HSE06 ΔSCF on r²SCAN+rVV10 geometries gives a surface Hf atom (bonded to 3 O and 4 F, and to N of the adsorbate; 2.6 Å below the adsorbate-free surface's top heavy atom) beside intact adsorbed SiMe3(NHSiMe3) on amorphous HfO2 bearing 6.7 fluorine atoms per square nanometer (areal coverage of 0.84 per square nanometer) (remark: its lab check passed, but had no case like this; one small patch, and a learned potential made the glass; the surface is metastable, as it has a lower form; its calibration, in a metal, may not carry over; less sure for a transition metal in a compound) a Hf 4f7/2 binding energy (referenced to the vacuum level of the adsorbate-free surface, calibrated to one measured line) of 22.65 eV.